PBEsol on HSE06 geometries run on wurtzite AlN (P63mc), O on N's site next to O on N's site, charge -1, spin 1/2, about C1 symmetry, nucleus: Al with 4 N at 1.85 to 1.90 Å, 5.32 Å from the atom with the most spin (remark: this charge is never the stable one) finished: quadrupole coupling eQVzz/h of ²⁷Al = -2.97 MHz, net spin on the atom (in its Voronoi cell) = 0.010 electrons